DFT results

Task: estimate the r2SCAN-L result for Zr4ZnCdC2 in P-6m2.
Answer: density of electronic states g(E) within roughly 0.2 eV on either side of the Fermi level 0.686 states/eV per atom

Q: What does AM05 give for the niobium oxide NbO$_{2}$ in I4$_{1}$/amd, no. 141 (+3% biaxial strain in the (001) plane, other dimensions held)?
A: The density of electronic states g(E) within roughly 0.2 eV on either side of the Fermi level is 0.337 states/eV per atom.

Task: estimate the HSE result for the Ta-W-Ti compound Ta$_{3}$W$_{3}$Ti$_{2}$ in Immm, no. 71.
Answer: density of electronic states g(E) within roughly 0.2 eV on either side of the Fermi level 0.689 states/eV per atom

Q: What does r²SCAN give for AuPTe in Cm (-2.4% uniaxial strain along [010]) (remark: doubtful: it relaxed to a cell whose proportions differ from the given one's by over 8%)?
A: The density of electronic states g(E) within roughly 0.2 eV on either side of the Fermi level is 0.231 states/eV per atom, the mean Fermi speed is 6.388 10⁵ m/s, the energy relative to the unstrained structure is 5.032 meV/atom and the axial stress under uniaxial loading (tensile positive) is -2.714 GPa.

Q: What does GGA-PBEsol give for the titanium vanadium silicide Ti$_{2}$VSi$_{3}$ in Amm2, no. 38 (+1% biaxial strain in the (010) plane, other dimensions held)?
A: The density of electronic states g(E) within roughly 0.2 eV on either side of the Fermi level is 0.661 states/eV per atom, the energy relative to the unstrained structure is 2.863 meV/atom and the half-trace of the in-plane stress tensor (compression negative) is 3.273 GPa.

Q: What does HSE give for delafossite PdCoO2 in R-3m (+1% uniaxial strain along [0001])?
A: The density of electronic states g(E) within roughly 0.2 eV on either side of the Fermi level is 0.079 states/eV per atom, the energy relative to the unstrained structure is 1.806 meV/atom and the axial stress under uniaxial loading (tensile positive) is 5.684 GPa.

Q: What does r²SCAN give for HfAuAg in I4mm?
A: The density of electronic states g(E) within roughly 0.2 eV on either side of the Fermi level is 0.505 states/eV per atom, the mean Fermi speed is 2.512 10⁵ m/s, the stiffness matrix element C11 is 158.3 GPa, the stiffness matrix element C12 is 165.9 GPa, the stiffness matrix element C13 is 114.3 GPa and the stiffness matrix element C33 is 248.3 GPa.

Task: estimate the r²SCAN result for the thorium iron silicide ThFe$_{2}$Si$_{2}$ in I4/mmm, no. 139 (-1.2% uniaxial strain along [100]).
Answer: density of electronic states g(E) within roughly 0.2 eV on either side of the Fermi level 0.601 states/eV per atom, energy relative to the unstrained structure 1.539 meV/atom and axial stress under uniaxial loading (tensile positive) -2.637 GPa

Q: What does DFT-LDA give for the iron titanium silicide Fe$_{4}$TiSi$_{3}$ in P4/mmm, no. 123 (-1% biaxial strain in the (001) plane)?
A: The density of electronic states g(E) within roughly 0.2 eV on either side of the Fermi level is 0.259 states/eV per atom.

Task: estimate the rVV10 result for TaMnPd6 in P4/mmm.
Answer: density of electronic states g(E) within roughly 0.2 eV on either side of the Fermi level 0.328 states/eV per atom, spin polarisation of the electronic states near the Fermi level 32.33 %, VRH shear modulus G 79.79 GPa, Hill-averaged Young's modulus 207.6 GPa, stiffness matrix element C11 289.4 GPa and stiffness matrix element C12 86.83 GPa

Q: What does AM05 give for A15 PtMo$_{3}$ in Pm$\bar{3}$n, no. 223 (+2% biaxial strain in the (001) plane)?
A: The density of electronic states g(E) within roughly 0.2 eV on either side of the Fermi level is 1.091 states/eV per atom.

Task: estimate the r²SCAN result for the Ag-Pd-Sn compound Ag$_{5}$PdSn$_{2}$ in R3m, no. 160.
Answer: density of electronic states g(E) within roughly 0.2 eV on either side of the Fermi level 0.278 states/eV per atom

Q: What does HSE give for Rh (+1.2% uniaxial strain along [111])?
A: The density of electronic states g(E) within roughly 0.2 eV on either side of the Fermi level is 0.888 states/eV per atom, the mean Fermi speed is 8.019 10⁵ m/s, the energy relative to the unstrained structure is 2.833 meV/atom and the axial stress under uniaxial loading (tensile positive) is 5.602 GPa.

Q: What does r²SCAN give for W5Ta4Co in P4/mmm?
A: The density of electronic states g(E) within roughly 0.2 eV on either side of the Fermi level is 0.501 states/eV per atom, the spin polarisation of the electronic states near the Fermi level is 8.02 % and the maximum atom-resolved spin moment is 1.743 Bohr magnetons.

Task: estimate the BLYP result for the strontium molybdenum fluoride SrMoF$_{6}$ in C2/m, no. 12.
Answer: density of electronic states g(E) within roughly 0.2 eV on either side of the Fermi level 0.812 states/eV per atom, spin polarisation of the electronic states near the Fermi level 100 % and maximum atom-resolved spin moment 1.544 Bohr magnetons

Q: What does r²SCAN give for KZn4Bi3 in P4/mmm?
A: The density of electronic states g(E) within roughly 0.2 eV on either side of the Fermi level is 0.128 states/eV per atom.